Computed values

Task: estimate the r2SCAN+rVV10 with HSE06 band edges result for a native As interstitial (As_i) in In2AsP (space group I-42d) (in the growth that favours it most).
Answer: formation energy with the Fermi level at midgap 2.62 eV

Task: estimate the r2SCAN with HSE06 band edges result for Pr on La's site in LaPdSbO6 (space group P312) (in equilibrium with the phases into which the crystal would decompose).
Answer: formation energy with the Fermi level at midgap 0.09 eV

Q: What does r2SCAN with HSE06 band edges give for a Ba atom occupying a Rb lattice site (Ba_Rb) in TmNa2RbF6 (space group R3) (in the growth that favours it most) (remark: further charges may be stable)?
A: The formation energy with the Fermi level at midgap is -2.61 eV.

Task: estimate the r2SCAN with HSE06 band edges result for F on O's site in Ba3V2O8 (space group R-3m) (site 6c at 0 0 0.33, in the growth that favours it most).
Answer: formation energy with the Fermi level at midgap -0.04 eV

Task: estimate the r2SCAN with HSE06 band edges result for O on N's site in LiBeN (space group P21/c) (in the growth that favours it most).
Answer: formation energy with the Fermi level at midgap -0.01 eV

Q: What does r2SCAN+rVV10 with HSE06 band edges give for a native Mg interstitial (Mg_i) in MgCa2As2 (space group Cmc21) (in the growth that favours it most) (remark: further charges may be stable)?
A: The formation energy with the Fermi level at midgap is 0.29 eV.

Q: What does r2SCAN with HSE06 band edges give for K on Ba's site in Ba4Ta2O9 (space group P63/m) (site 4f at 1/3 2/3 0.13, in the growth that favours it most) (remark: further charges may be stable)?
A: The formation energy with the Fermi level at midgap is -0.45 eV.

Task: estimate the r2SCAN with HSE06 band edges result for Ba vacancy in Ba2In2O5 (space group Ima2) (in the growth that favours it most) (remark: further charges may be stable).
Answer: formation energy with the Fermi level at midgap 3.04 eV

Task: estimate the r2SCAN with HSE06 band edges result for Sn on In's site in Zn3InGaO6 (space group R3m) (in the growth that favours it most).
Answer: formation energy with the Fermi level at midgap -1.29 eV

Task: estimate the r2SCAN with HSE06 band edges result for a Be atom occupying an Al lattice site (Be_Al) in Al2C3N6 (space group R-3c) (in equilibrium with the phases into which the crystal would decompose) (remark: further charges may be stable).
Answer: formation energy with the Fermi level at midgap 1.75 eV

Q: What does r2SCAN with HSE06 band edges give for a Mg atom occupying a Nd lattice site (Mg_Nd) in double perovskite TaNdSr2O6 (in the growth that favours it most)?
A: The formation energy with the Fermi level at midgap is 0.52 eV.

Q: What does r2SCAN with HSE06 band edges give for H at an interstitial site (H_i) in scheelite-type calcium molybdenum oxide (space group I41/a) (in the growth that favours it most)?
A: The formation energy with the Fermi level at midgap is 0.56 eV.

Task: estimate the r2SCAN with HSE06 band edges result for an O vacancy (V_O) in lithium niobite (LiNbO2) (space group R3m) (site 3a at 0 0 0.59, in the growth that favours it most).
Answer: formation energy with the Fermi level at midgap 1.07 eV

Task: estimate the r2SCAN with HSE06 band edges result for interstitial H in Cu3VTe3S (space group R3m) (in the growth that favours it most).
Answer: formation energy with the Fermi level at midgap 1.93 eV

Task: estimate the r2SCAN+rVV10 with HSE06 band edges result for a Sn atom occupying an As lattice site (Sn_As) in anorpiment (arsenious sulfide) (space group P-1) (site 2i at 0.06 0.14 0.33, in the growth that favours it most).
Answer: formation energy with the Fermi level at midgap 0.77 eV

Q: What does r2SCAN with HSE06 band edges give for a B atom occupying a C lattice site (B_C) in aluminium tetraoxycarbide (Al4CO4) (space group Cmc21) (in the growth that favours it most) (remark: further charges may be stable)?
A: The formation energy with the Fermi level at midgap is 2.85 eV.